DFT results

Ir on the Mg site in MgAl₂O₄ spinel was studied in HSE06, where its Ir–O nearest-neighbour bond length for charge 0 equals 2.06 Å, its Ir dopant offset from the lattice site at q = 0 equals 0.00 Å, its Ir–O nearest-neighbour bond length for charge -2 equals 1.91 Å, its Ir dopant offset from the lattice site at q = -2 equals 0.81 Å, its Ir–O nearest-neighbour bond length for charge -3 equals 1.97 Å and its Ir dopant offset from the lattice site at q = -3 equals 0.83 Å.